A sulfur–boron defect pair (S_{C}–B_{Si}) in 4H-SiC (4H polytype, charge 0, spin 1/2, on the hexagonal site of C and the hexagonal site of Si, about Cs symmetry, nucleus: C with 4 Si at 1.84 to 1.89 Å, 1.84 Å from the atom with the most spin) was studied in r²SCAN on HSE06 geometries (remark: the cell is far too small for this state; sensitive to the k-mesh), where its local spin population from Voronoi analysis equals 0.017 electrons. Sr on Zr's site next to a vacancy of O in monoclinic ZrO2 (P21/c) (charge -1, spin 1/2, on the O site with 3 Zr at a mean 2.09 Å, about C1 symmetry, nucleus: Zr with 7 O at 2.04 to 2.29 Å, 3.53 Å from the atom with the most spin) was studied in r²SCAN on HSE06 geometries, where its local spin population from Voronoi analysis equals 0.006 electrons. Hafnium-site cobalt (Co_{Hf}) in zircon-type HfSiO₄ (charge 0, spin 5/2, about Cs symmetry, nucleus: Co with 6 O at 1.98 to 2.12 Å, part of the defect and with the most spin) was studied in DD-PBE0 on HSE06 geometries, where its local spin population from Voronoi analysis equals 3.270 electrons. A lithium–scandium defect pair (Liᵢ–Sc_{Hf}) in monoclinic HfO₂ (charge +1, spin 1/2, about C1 symmetry, nucleus: Hf with 7 O at 2.03 to 2.27 Å, 2.27 Å from the atom with the most spin) was studied in r²SCAN on HSE06 geometries, where its local spin population from Voronoi analysis equals -0.010 electrons. Chromium on a lattice site (Cr_{Ge}) in Ge (at the measured lattice, charge -1, spin 3/2, about C3v symmetry, nucleus: Ge with 4 Ge at 2.42 to 2.45 Å, 4.12 Å from the atom with the most spin, mean of 3 alike) was studied in PBEsol on HSE06 geometries (remark: may be spin-contaminated; sensitive to the k-mesh), where its local spin population from Voronoi analysis equals 0.014 electrons. A tellurium–oxygen defect pair (Te_{As}–O_{As}) in GaAs (charge +1, spin 1/2, about C1 symmetry, nucleus: Ga with 1 O at 1.97 Å, 2 As at 2.44 to 2.48 Å and 1 Te at 2.74 Å, 3.84 Å from the atom with the most spin) was studied in r²SCAN on HSE06 geometries (remark: this charge is never the stable one), where its local spin population from Voronoi analysis equals 0.030 electrons. Within r²SCAN on HSE06 geometries, a beryllium–aluminum defect pair (Be_{C}–Al_{C}) in cubic C (Fd3̄m, cubic) (charge +1, spin 1, about C3v symmetry, nucleus: C with 4 C at 1.52 to 1.55 Å, 1.52 Å from the atom with the most spin, mean of 6 alike) is found to have a local spin population from Voronoi analysis of 0.019 electrons. Within r²SCAN on HSE06 geometries, a vacancy–hafnium defect pair (V_{La}–Hf_{La}) in A-La₂O₃ (charge -1, spin 1/2, about C1 symmetry, nucleus: La with 7 O at 2.38 to 2.79 Å, 2.57 Å from the atom with the most spin) (remark: this charge is never the stable one; not fully relaxed) is found to have a local spin population from Voronoi analysis of -0.003 electrons. A hydrogen–silicon defect pair (Hᵢ–Si_{Hf}) in ordered Hf₀.₅Zr₀.₅O₂ (Pc, monoclinic) (polar orthorhombic phase, Hf and Zr in alternate (001) planes, charge 0, spin 1/2, about C1 symmetry, nucleus: Si with 3 O at 1.64 to 1.66 Å, part of the defect and with the most spin) was studied in HSE (remark: this charge is never the stable one), where its local spin population from Voronoi analysis equals 0.393 electrons, its s-projected spin magnetization within the atom's PAW sphere equals 0.118 electrons, its p-projected spin magnetization within the atom's PAW sphere equals 0.159 electrons and its N_d↑ − N_d↓ in the atom's PAW sphere equals 0.019 electrons. A tin–tin defect pair (Sn_{Si}–Sn_{Si}) in low quartz (SiO₂) (charge -1, spin 1/2, about C1 symmetry, nucleus: Sn with 4 O at 1.94 to 2.03 Å, part of the defect, 2.03 Å from the atom with the most spin) was studied in PBEsol on HSE06 geometries (remark: a lower, rearranged state exists), where its local spin population from Voronoi analysis equals 0.217 electrons. Within r²SCAN on HSE06 geometries, Mo on In's site in bixbyite In2O3 (Ia-3) (charge +1, spin 1, on the In site with 6 O at a mean 2.19 Å, about C2 symmetry, nucleus: O with 1 Mo at 2.01 Å and 3 In at 2.24 to 2.30 Å, 2.01 Å from the atom with the most spin, mean of 2 alike) is found to have a local spin population from Voronoi analysis of 0.043 electrons. Cobalt in an interstitial position (Coᵢ) in Si (charge 0, spin 1/2, about D3d symmetry, nucleus: Si with 4 Si at 2.35 to 2.36 Å, 7.05 Å from the atom with the most spin, mean of 12 alike) was studied in HSE (remark: not HSE06's ground state), where its local spin population from Voronoi analysis equals 0.000 electrons.